formula, space group, case, theory, remark, result
Au2Cu5, C2/m, "(100) surface, 4.4 Å film", PBE, -, mean density of states in a window of roughly ±0.2 eV centred on EF 0.334 states/eV per atom
MgAl, R-3m, -, PBEsol, -, mean density of states in a window of roughly ±0.2 eV centred on EF 0.416 states/eV per atom; avg. Fermi velocity vF 12.04 10⁵ m/s
Br2 La1 Zr1, R3m, "ultrathin sheet, 3-layer-thick film", PBE+D3(BJ), -, mean density of states in a window of roughly ±0.2 eV centred on EF 1.130 states/eV per atom
EuS, Fm-3m, -, PBEsol, doubtful, mean density of states in a window of roughly ±0.2 eV centred on EF 0.804 states/eV per atom; spin polarization P close to the Fermi level 81.65 %
delta′-Ti2N, -, "(001) slab, d_slab = 11.0 Å", PBE, -, mean density of states in a window of roughly ±0.2 eV centred on EF 0.597 states/eV per atom
Ge2 Ni1 Ti1, Pmn2_1, "(100) slab, d_slab = 9.8 Å", PBE, -, mean density of states in a window of roughly ±0.2 eV centred on EF 0.574 states/eV per atom
Ni2 Pd3 Pt1 Si3, Amm2, "(010) slab, d_slab = 5.3 Å", PBE, -, mean density of states in a window of roughly ±0.2 eV centred on EF 0.349 states/eV per atom
rocksalt ZrN, -, -, PBE, -, mean density of states in a window of roughly ±0.2 eV centred on EF 0.328 states/eV per atom; avg. Fermi velocity vF 10.30 10⁵ m/s